Simulation summary

GeBrCl [Pnma]; r²SCAN+rVV10; theoretical density 3.84 g cm⁻³; E_compound − E_competing phases 34 meV per atom; crystal binding energy relative to isolated atoms 3.01 eV per atom
Y2GeI2 [R-3m]; r²SCAN+rVV10; average in-plane m_e* 0.26 mₑ